Calculated properties

Formula	Space group	Functional	Result	measured
ordered Mg<sub>0.25</sub>Hg<sub>0.25</sub>Zn<sub>0.5</sub>Se	I-42m, no. 121	r²SCAN+rVV10	density 5.62 g/cm³; energy above competing phases 29 meV/atom; cohesive energy 2.91 eV/atom	-
CaPd<sub>3</sub>B	Pm-3m, no. 221	r²SCAN	density 7.88 g/cm³; cohesive energy 4.67 eV/atom; states at Fermi level 0.777 per eV per atom	-
ordered K<sub>0.625</sub>Na<sub>0.25</sub>Li<sub>0.125</sub>Si	P2<sub>1</sub>, no. 4	r²SCAN	density 1.71 g/cm³; energy above competing phases 25 meV/atom; cohesive energy 2.96 eV/atom	-
AgBiS<sub>2</sub>	R-3m, no. 166	r²SCAN	density 7.11 g/cm³; energy above competing phases 10 meV/atom; cohesive energy 3.08 eV/atom	AgBiS2 (room-temperature phase, hexagonal, P-3m1): density = 6.94 g/cm³ (298 K, X-ray)
Hf<sub>4</sub>Zr<sub>2</sub>Mo<sub>2</sub>ON	I4/mmm, no. 139	r²SCAN	density 11.08 g/cm³; cohesive energy 6.58 eV/atom; states at Fermi level 0.881 per eV per atom	-
Mn3Fe2N3	I4/mmm	r²SCAN	density 6.36 g/cm³; energy above competing phases 42 meV/atom; cohesive energy 4.57 eV/atom; states at Fermi level 0.40 per eV per atom	-
Ru<sub>5</sub>Os<sub>4</sub>Ga<sub>3</sub>Al<sub>3</sub>Si<sub>9</sub>	P-1, no. 2	r²SCAN	density 8.88 g/cm³; cohesive energy 5.78 eV/atom	-
CdBi<sub>2</sub>O	Pmna, no. 53	r²SCAN	density 9.28 g/cm³; energy above competing phases 38 meV/atom; cohesive energy 2.71 eV/atom; states at Fermi level 0.06 per eV per atom	-
Cu7Ge2	P-62m	GGA-PBEsol	density 8.81 g/cm³; energy above competing phases 69 meV/atom; states at Fermi level 0.26 per eV per atom	-
LiNbIr<sub>6</sub>	P-6m2, no. 187	r²SCAN	density 18.20 g/cm³; cohesive energy 6.66 eV/atom; states at Fermi level 0.721 per eV per atom	-
Li<sub>3</sub>AuZnGaAs<sub>3</sub>	C222<sub>1</sub>, no. 20	r²SCAN	density 6.01 g/cm³; energy above competing phases 48 meV/atom; cohesive energy 2.89 eV/atom	-
AlCrV2O8	P-1	r²SCAN+U	density 3.90 g/cm³	-
CsZn2SiAs3	P4_2/mmc	r²SCAN	density 5.01 g/cm³; energy above competing phases 41 meV/atom; cohesive energy 2.78 eV/atom; states at Fermi level 0.17 per eV per atom	-
Fe<sub>2</sub>CoP<sub>6</sub>	P-1, no. 2	r²SCAN	density 5.18 g/cm³; cohesive energy 4.27 eV/atom	-
ordered Sb<sub>2</sub>Se<sub>2.5</sub>S<sub>0.5</sub>	R-3m, no. 166	r²SCAN+rVV10	density 5.69 g/cm³; energy above competing phases 21 meV/atom; cohesive energy 3.05 eV/atom	-
Ba<sub>6</sub>PtHf<sub>5</sub>O<sub>18</sub>	R-3m, no. 166	r²SCAN	density 8.16 g/cm³; energy above competing phases 34 meV/atom; cohesive energy 6.66 eV/atom	-
LiPtGa	P6<sub>3</sub>/mmc, no. 194	r²SCAN	density 10.36 g/cm³; cohesive energy 4.10 eV/atom; states at Fermi level 0.30 per eV per atom	-
Ti<sub>3</sub>B<sub>2</sub>C<sub>2</sub>	R-3m, no. 166	GGA-PBEsol	density 4.85 g/cm³; energy above competing phases 5 meV/atom; states at Fermi level 0.11 per eV per atom	-
HfTa<sub>4</sub>WAs<sub>6</sub>	P3m1, no. 156	r²SCAN	density 12.16 g/cm³; energy above competing phases 56 meV/atom; cohesive energy 5.87 eV/atom; states at Fermi level 0.20 per eV per atom	-
HfIr<sub>3</sub>H	Pm-3m, no. 221	r²SCAN	density 19.78 g/cm³; energy above competing phases 44 meV/atom; cohesive energy 6.65 eV/atom; states at Fermi level 0.24 per eV per atom	-
MgSb<sub>2</sub>Te<sub>2</sub>Se<sub>2</sub>	R-3m, no. 166	vdW-DF-cx	density 5.84 g/cm³; energy above competing phases 32 meV/atom	-
Sc<sub>3</sub>ZrN<sub>3</sub>	Cm, no. 8	GGA-PBEsol	density 4.86 g/cm³; energy above competing phases 32 meV/atom; states at Fermi level 0.39 per eV per atom	-
tetragonal TlInTe<sub>2</sub>	-	r²SCAN+rVV10	density 7.27 g/cm³; energy above competing phases -78 meV/atom; cohesive energy 2.98 eV/atom	-
A15 Ti<sub>3</sub>Ir	-	r²SCAN	density 8.90 g/cm³; cohesive energy 5.91 eV/atom; states at Fermi level 0.941 per eV per atom	-